When an In atom (bonded to 5 O; to 6 O without the defect; 2.57 Å from the defect) at interstitial H (charge +1; as a hydroxyl; nearest metals Zn at 2.6 Å, In at 2.6 Å, Ga at 2.6 Å, In at 2.7 Å and Zn at 2.8 Å) in InGaZnO4 with an amorphous structure is calculated with HSE06 on r²SCAN geometries (remark: such values missed their lab check, which had only other elements; a learned potential made the glass; includes a lasting rearrangement of the glass), the quadrupole coupling C_Q of ¹¹⁵In is -243 MHz.
We ran LAK on r²SCAN geometries on an O atom (bonded to 1 In and 2 Ga; 2.85 Å from the defect) at interstitial H (charge -1; as a hydroxyl; nearest metals Ga at 2.4 Å, Zn at 2.5 Å, Ga at 2.8 Å, In at 2.8 Å and Zn at 3.0 Å) in amorphous 1:4:1 indium-gallium-zinc oxide (remark: such values missed their lab check; a learned potential made the glass; metals trap two of the electrons, and in HSE06 such forms are almost never as stable as charge +1) and found that its quadrupole coupling C_Q of ¹⁷O is 5.23 MHz.
We ran rev-vdW-DF2 on the reaction Rh(C2H4)2(Cp)* + O* → Rh(cyclo[CCHCHCHCH])(C2H4)2* + OH* on Rh(100) (remark: this method puts whole depositions too far uphill; an adsorbate's ring lies on the surface, and has nearly left its metal) and found that its reaction energy (each species adsorbed separately) is -0.66 eV.
When polar o-ZrO2 with 3.12% of the cations replaced by Zn and 1.56% of the O sites left vacant as compensation ((001) layer under equibiaxial strain of -2%, one Zr31ZnO63 special quasi-random cell, domain-wall-free switching through Pbcm with oxygen displaced across the cation layers) is calculated with PBEsol (remark: the same calculation in r2SCAN+rVV10 missed its lab check; real films switch at far lower fields), the intrinsic coercive field from the path's steepest slope (forward) is 15.4 MV/cm and the intrinsic coercive field from the path's steepest slope (backward) is 16.2 MV/cm.
When an ordered monolayer of the carboxylic acid C12H24O2 (R-COOH → RCOO* + ½ H2, R = undecyl) on unmodified platinum (111) (surface density 4.28 molecules per nm², 2 in each cell) is calculated with rev-vdW-DF2 (remark: this kind of calculation missed its lab check; such tilts were far too large), the mean tilt of the tails from the surface normal is 42.5 degrees.
When an N atom (in a molecule with no bond to the surface; bonded to 2 C and Si; accepting an H bond from O; one of 2 alike) of intact adsorbed SiH2(NMe2)2 on silanol-terminated SiO2 (α-cristobalite, (101) face) with 4.9 single ≡Si–OH sites per nm² (surface concentration Γ = 0.61 nm⁻²) is calculated with r²SCAN ΔSCF on r²SCAN+rVV10 geometries (remark: not checked against measurements), the core-level N 1s binding-energy shift (relative to N bonded to 2 C and Si in gaseous SiH2(NMe2)2) is 0.70 eV, the initial-state part of the N 1s shift (relative to N bonded to 2 C and Si in gaseous SiH2(NMe2)2) is 1.47 eV and the final-state (screening) part of the N 1s shift (relative to N bonded to 2 C and Si in gaseous SiH2(NMe2)2) is -0.77 eV.
When the band of the umbrella of CH3 bonded to N (mixed with the antisymmetric deformation of CH3 bonded to N; 7 modes per cell) at the reacting site after the step Hf(NMe2)4 → Hf(NMe2)3* + NMe2* on bare AlN(10-10) (0.9 nm² cell) is calculated with PBEsol (remark: not checked against measurements; the product may have lower forms), the infrared intensity (per cell, field normal to the surface) is 3.3 km/mol.
We ran RPBE//rev-vdW-DF2 on the reaction Ir(C2H4)2(Cp)* + O* → Ir(cyclo[CCHCHCHCH])(C2H4)2* + OH* on Ir(111) precovered with 5.0 O per nm² (1.61 nm² cell) (remark: a lower path, on which other bonds change too, may exist) and found that its activation barrier from the separately adsorbed reactants is 0.78 eV.
We ran LAK on r²SCAN geometries on an In atom (bonded to 6 O; 3.28 Å from the defect) at interstitial H (charge -1; as a hydroxyl; nearest metals Ga at 2.3 Å, Ga at 2.4 Å, In at 2.8 Å, In at 3.0 Å and In at 3.1 Å) in amorphous In-Ga oxide (In:Ga = 3:1) (remark: such values missed their lab check, which had only other elements; a learned potential made the glass; it may ionize in a larger cell; metals trap two of the electrons, and in HSE06 such forms are almost never as stable as charge +1) and found that its quadrupole coupling C_Q of ¹¹⁵In is -218 MHz.
When an O atom (bonded to 4 In; to 3 In without the defect; 2.93 Å from the defect) at an O vacancy holding one H (charge -1; as H on metal; the missing O was bonded to 2 In and 2 Zn; nearest metals In at 1.6 Å, In at 2.0 Å, Zn at 2.1 Å, Zn at 3.2 Å and Zn at 3.5 Å) in amorphous 5:1:3 indium-gallium-zinc oxide is calculated with r2SCAN (remark: such values missed their lab check; a learned potential made the glass; metals trap two of the electrons, and in HSE06 such forms are almost never as stable as charge +1), the quadrupole coupling C_Q of ¹⁷O is 1.49 MHz and the field-gradient asymmetry η is 0.43.
We ran r2SCAN on the Al(Hf)–La(Hf) complex in Hf1 O4 Zr1 in No. 7 (-2 charge state, polar o-phase, Hf and Zr ordered on alternate (001) planes) (remark: such values missed their lab check) and found that its initial-state O 1s binding-energy shift from the perfect crystal (one atom 1.2 Å from the defect's centre) is -0.61 eV, its initial-state O 1s binding-energy shift from the perfect crystal (one atom 1.8 Å from the defect's centre) is -0.16 eV, its initial-state O 1s binding-energy shift from the perfect crystal (one atom 2.3 Å from the defect's centre) is -0.40 eV, its initial-state O 1s binding-energy shift from the perfect crystal (one atom 2.7 Å from the defect's centre) is -0.40 eV, its initial-state O 1s binding-energy shift from the perfect crystal (one atom 2.8 Å from the defect's centre) is -0.43 eV and its initial-state O 1s binding-energy shift from the perfect crystal (one atom 2.9 Å from the defect's centre, the lower in value of 2 sorts there) is -0.38 eV.
We ran r²SCAN+rVV10 on rocksalt Al0.67Sc0.33N co-doped with 4.17% Zn on the cation sublattice and 4.17% O on the anion sublattice (stress-free, Al30Sc16Zn2N46O2 SQS supercell, one configuration) (remark: not checked against measurements) and found that its lattice constant a is 4.224 Å.
When HfS2 (P-3m1) with Nb on 4.17% of the Hf sites (6.2×10²⁰ cm⁻³) (bulk layered crystal, periodic array of neutral dopants, at the undoped r2SCAN+rVV10 lattice, site symmetry 2/m, no spin-orbit coupling) is calculated with LAK on r²SCAN+rVV10 geometries (remark: not checked against measurements; another form is close in energy, and other methods may prefer it; one dopant per cell can't show mixed charge states), the number of free carriers per dopant in the host's bands is 0.00.
When amorphous 1:1:2 indium-gallium-zinc oxide (sample 7, generated by quenching, no defect introduced) is calculated with LAK ΔSCF on r²SCAN geometries (remark: such values missed their lab check; a learned potential made the glass), the change in the mean binding-energy difference O 1s less In 3d (relative to crystalline In2O3) is 0.11 eV, the change in the mean binding-energy difference O 1s less Ga 2p (relative to crystalline β-Ga2O3) is -0.28 eV and the change in the mean binding-energy difference O 1s less Zn 2p (relative to crystalline ZnO) is -0.34 eV.
When a short-circuited Al(111)/wurtzite AlN(0001)/Al(111) capacitor (8 cation planes thick, fcc Al strained to fit the film, abrupt single-domain model, polarized from bottom to top, with one N vacancy in the layer of cation plane 2 from the bottom, one per 58 Å², neutral cell, planes counted from the interface that the polarization points away from) is calculated with r²SCAN+rVV10 (remark: not checked against measurements; an electrode reconstructed), the out-of-plane polar cation-anion offset in cation plane 7 is 0.60 Å and the out-of-plane polar cation-anion offset in cation plane 8 is 0.64 Å.
We ran HSE06 on Ga(Zr) in monoclinic ZrO2 (charge +1, spin 1, about C1 symmetry, nucleus: O with 2 Zr at 2.06 to 2.11 Å and 1 O at 2.32 Å, 3.04 Å from the atom with the most spin) (remark: a lower, rearranged state exists) and found that its net p spin on the atom (in its PAW sphere) is 0.581 electrons.